Calculated properties

r²SCAN+rVV10 gives ClF3(ads) on clean Mo(110) (coverage 0.89 per nm², reacted: split into Cl (on Mo) and 3 × F (on Mo), 3 Cl-F bonds opened) a d_min(Cl_ads-Mo_surf) of 2.50 Å and a d_min(F_ads-Mo_surf) of 2.12 Å.